Simulation summary

| crystal | space group | case | functional | remark | ⁹¹Zr Fermi contact term A_iso [MHz] |
|---|---|---|---|---|---|
| monoclinic ZrO2 | P21/c | chlorine–fluorine complex (Cl_O–F_i), charge -1, spin 1/2, on the O site with 3 Zr at a mean 2.09 Å, about C1 symmetry, nucleus: Zr with 7 O at 2.06 to 2.28 Å, 3.16 Å from the atom with the most spin | DD-PBE0 on HSE06 geometries | hardly checked against measurements for such a metal; much of the isotropic part may be the PAW potential's error; the isotropic part is numerically unsure by about 3 MHz; the orbital term is left out, and may be large; the isotropic part lacks core polarization | 28.5 |